Calculated properties

Si₂Cl₆ on a (2×1)-O overlayer at threefold hollows on W(110), θ_O = 1/2 ML, adsorbed without dissociation, 0.88/nm² by r²SCAN+rVV10 (remark: at best metastable, as a reacted form is lower in r2SCAN+rVV10) → deformation energy of the surface 0.01 eV, deformation energy of the adsorbate 0.08 eV, interaction energy of the deformed adsorbate and surface -0.85 eV, nonlocal dispersion term of the adsorption energy -0.64 eV
lone Cu adatom on a suspended 1H-MoS₂ sheet, one layer thick, where the three S columns around one ring are vacant by rev-vdW-DF2 on r²SCAN+rVV10 geometries (remark: the same calculation in r2SCAN+rVV10 missed its lab check) → binding energy (at its deepest site, against the free atom, positive if bound) 3.77 eV, energy relative to the free atom (at the transition state for passing through) -2.46 eV, energy relative to an adatom on the pristine sheet (at its deepest site) -2.41 eV, energy relative to an adatom on the pristine sheet (at the transition state for passing through) -1.11 eV
indium gallium zinc oxide [P2/m, No. 10], vanadium substituting for gallium, ordered-cation model, ground-state structure for each q by DD-r²SCAN (remark: not checked against measurements) → transition level above valence band (+1/0) 2.83 eV, pressure coefficient of the transition level's height above the valence band (+1/0) -4 meV/GPa, pressure coefficient of the transition level's depth below the conduction band (+1/0) 27 meV/GPa
step BH₃* + Cl* → BH₂* + HCl* on Mo(110) with a preadsorbed Cl coverage of 8.9 nm⁻², supercell area of 1.12 nm² by harmonic transition-state theory on r²SCAN+rVV10//rev-vdW-DF2 (remark: the same calculation in rev-vdW-DF2 missed its lab check on clean surfaces' barriers; the layer rearranges into a higher form than its reference, and a lower one may exist) → log10 of the forward rate constant in s⁻¹ (200 °C, per site at unit coverages) -0.5, log10 of the forward rate constant in s⁻¹ (300 °C, per site at unit coverages) 2.0, log10 of the forward rate constant in s⁻¹ (400 °C, per site at unit coverages) 3.8, log10 of the backward rate constant in s⁻¹ (300 °C, per site at unit coverages) 5.0
bare Ru(0001) slab, reaction Ru(tmm)(CO)3 → C7H5O3Ru* + H* (by C-H scission; Ru(tmm)(CO)3 = tricarbonyl(trimethylenemethane)ruthenium) at a full inhibitor layer of pentanenitrile (bound by BuCN → C5H8N* + ½ H2; 2.5 per nm²), less one molecule per cell,, surface cell area 1.57 nm² by r²SCAN+rVV10 → Bader charge of the reacting Ru atom at the transition state 0.11 e, Bader charge of the reacting C atom at the transition state -0.30 e, Bader charge of the reacting H atom at the transition state -0.04 e
pair of neutral Tc and Tl atoms in vacuum, head-on impact, CM-frame energies, lowest electronic state obtained by scalar-relativistic CCSD(T) (remark: not checked against measurements) → distance of closest approach (at 300 eV) 0.989 Å
monoclinic hafnium dioxide, defect pair of titanium substituting for hafnium and an oxygen vacancy, charge -1, spin 1/2, on the O site with 3 Hf at a mean 2.08 Å, about C1 symmetry, nucleus: Ti with 6 O at 2.04 to 2.41 Å, part of the defect and with the most spin by r²SCAN on HSE06 geometries (remark: transition-metal guests' couplings missed their lab check; much of the isotropic part may be the PAW potential's error; the orbital term is left out, and may be large; in a test radical the isotropic part was over 25% off the all-electron value) → isotropic ⁴⁷Ti hyperfine coupling a -6.28 MHz
dissociative ionization of gaseous BiF₅ into BiF₄ + F⁺ + 2 e⁻ by electron impact by CCSD(T)//ωB97X-D3(BJ) (remark: not checked against measurements) → thermochemical threshold energy at 0 K 20.28 eV
amorphous TiO2 with 4.1 OH per nm², reaction MoOF4 → MoOF3* + F*, 1.46 nm² cell by rev-vdW-DF2//r²SCAN+rVV10 (remark: not checked against measurements; one patch of a glass that a learned potential made) → reaction energy (from the separated reactants to the adsorbed products) -1.05 eV
pair of neutral Br and Ag atoms in vacuum, spin-polarized (unrestricted), lowest state found by scalar-relativistic r²SCAN → expectation value of S² (0.7 Å apart) 0.39, expectation value of S² (0.8 Å apart) 0.00, expectation value of S² (0.9 Å apart) 0.00, expectation value of S² (1 Å apart) 0.00, expectation value of S² (1.1 Å apart) 0.00, expectation value of S² (1.2 Å apart) 0.00
4H-carborundum [P6₃mc, No. 186], rhodium in an interstitial position, overall spin moment 2 μB when the defect charge is +1, 1 μB when it is 0, metastable arrangement when it is 0 by HSE06 + one-dimensional multiphonon theory (remark: the spin is unsure; the carrier changes its orbital on the way; one vibration describes it poorly; depends on where the coupling is taken; such values missed their lab check badly, and real capture can be far faster) → direct multiphonon capture cross-section at 300 K (hole capture at charge 0) 9.5e-19 cm², direct multiphonon capture cross-section at 150 K (hole capture at charge 0) 7.8e-19 cm², direct multiphonon capture cross-section at 450 K (hole capture at charge 0) 1.5e-18 cm², direct multiphonon capture coefficient at 300 K (hole capture at charge 0) 8.7e-12 cm³/s, activation energy of the capture cross-section near 300 K (hole capture at charge 0) 0.02 eV
gas-phase reaction LaCl → La + Cl by ωB97M-V//PBE0-D3(BJ) (remark: not checked against measurements; spin-contaminated; a ground state's spin is unsure; spin-orbit coupling is treated only roughly) → bond dissociation enthalpy at 298 K 504.1 kJ/mol, Gibbs energy of reaction at 298 K and 1 bar 477 kJ/mol, Gibbs energy of reaction at 500 K and 1 bar 458 kJ/mol, Gibbs energy of reaction at 700 K and 1 bar 439 kJ/mol